Calculated properties

## orthorhombic YGaAl2N4 in Pmm2, orthorhombic
DFT (r2SCAN) results
remark: without LO-TO splitting
top zone-centre optical mode: 722 cm-1

## TiRhCu2 in I4/mmm
DFT (r2SCAN) results
remark: doubtful: differences from other cells or methods may come from unequal k-meshes, smearings or other settings; without LO-TO splitting
top zone-centre optical mode: 259 cm-1